First-principles data

When Y4MnS7 (Cm) is calculated with r2SCAN meta-GGA, the absorption length at 30.4 nm (TDDFT) is 25.6 nm, the absorption length at 58.4 nm (TDDFT) is 21.4 nm, the reflectivity at 30.4 nm (TDDFT) is 1.23 % and the reflectivity at 58.4 nm (TDDFT) is 6.8 %.
We ran r2SCAN meta-GGA on UIr2Si2 (I4/mmm) and found that its absorption length at 30.4 nm (TDDFT) is 17.6 nm, its absorption length at 58.4 nm (TDDFT) is 8.5 nm, its reflectivity at 30.4 nm (TDDFT) is 1.71 % and its reflectivity at 58.4 nm (TDDFT) is 14.6 %.
We ran r2SCAN meta-GGA on GaFeMn (Pnma) and found that its absorption length at 30.4 nm (TDDFT) is 23.1 nm, its absorption length at 58.4 nm (TDDFT) is 13.1 nm, its reflectivity at 30.4 nm (TDDFT) is 0.40 % and its reflectivity at 58.4 nm (TDDFT) is 7.9 %.
We ran r2SCAN meta-GGA on ScB4 (P4/mbm) and found that its absorption length at 30.4 nm (TDDFT) is 8.6 nm, its absorption length at 58.4 nm (TDDFT) is 11.6 nm, its reflectivity at 30.4 nm (TDDFT) is 3.15 % and its reflectivity at 58.4 nm (TDDFT) is 19.2 %.
When lacunar spinel Mo4GaS8 (F-43m) is calculated with r2SCAN meta-GGA, the absorption length at 30.4 nm (TDDFT) is 26.1 nm, the absorption length at 58.4 nm (TDDFT) is 8.7 nm, the reflectivity at 30.4 nm (TDDFT) is 0.23 % and the reflectivity at 58.4 nm (TDDFT) is 25.5 %.
When FeRh6B3 (Cm) is calculated with r2SCAN meta-GGA, the absorption length at 30.4 nm (TDDFT) is 12.9 nm, the absorption length at 58.4 nm (TDDFT) is 5.2 nm, the reflectivity at 30.4 nm (TDDFT) is 1.67 % and the reflectivity at 58.4 nm (TDDFT) is 22.08 %.
When FeSb3O7 (P21) is calculated with r2SCAN meta-GGA, the absorption length at 30.4 nm (TDDFT) is 19.1 nm, the absorption length at 58.4 nm (TDDFT) is 9.2 nm, the reflectivity at 30.4 nm (TDDFT) is 0.59 % and the reflectivity at 58.4 nm (TDDFT) is 9.8 %.